DFT results

Q: What does MACE-MPA-0 (machine-learned potential) give for a (100) slab of manganese ruthenium phosphide MnRuP2 (space group Pmn21) (5.9 Å film)?
A: The surface energy γ is 1.52 J/m^2.

Task: estimate the GGA-PBE result for a (100) slab of MnP-type CrP (5.3 Å film) (remark: doubtful: it includes the strain energy of another functional's geometry).
Answer: surface energy γ 2.51 J/m^2

Q: What does GGA-PBEsol give for the (110) surface of MnS (space group Fm-3m) (10.1 Å film) (remark: doubtful: it includes the strain energy of another functional's geometry)?
A: The surface energy γ is 1.03 J/m^2.

Q: What does GGA-PBEsol give for a (11-20) slab of Ru (6.8 Å film) (remark: doubtful: it includes the strain energy of another functional's geometry)?
A: The surface energy γ is 3.93 J/m^2.

Q: What does GGA-PBEsol give for a (111) slab of CuRu3 intermetallic (space group Pm-3m) (8.6 Å film)?
A: The surface energy γ is 2.18 J/m^2.

Task: estimate the r2SCAN meta-GGA result for a (11-20) slab of AlBN2 (space group P3m1) (5.7 Å film).
Answer: surface energy γ 0.75 J/m^2

Q: What does PBE+D3(BJ) give for a (100) slab of Li2Sr2CTe (space group Pmn21) (6.2 Å film) (remark: doubtful: it includes the strain energy of another functional's geometry)?
A: The surface energy γ is 0.69 J/m^2.

Q: What does rVV10 give for a (010) slab of FeB-type ZrSi (3.8 Å film) (remark: doubtful: it includes the strain energy of another functional's geometry)?
A: The surface energy γ is 1.97 J/m^2.

Task: estimate the MEAM (force field) result for a (001) slab of CoFe intermetallic (space group P2/c) (8.0 Å film).
Answer: surface energy γ 2.34 J/m^2

Q: What does PBE+D3 give for a (010) slab of magnesium cadmium oxide Mg4CdO5 (space group Immm) (8.8 Å film) (remark: doubtful: it includes the strain energy of another functional's geometry)?
A: The surface energy γ is 1.16 J/m^2.

Q: What does GGA-PBEsol give for a (010) slab of chromium iron arsenide CrFeAs2 (space group Pmc21) (6.0 Å film)?
A: The surface energy γ is 2.01 J/m^2.

Task: estimate the GGA-PBE result for a (010) slab of cadmium mercury zinc sulfide CdHg2ZnS4 (space group Cm) (10.3 Å film).
Answer: surface energy γ 0.23 J/m^2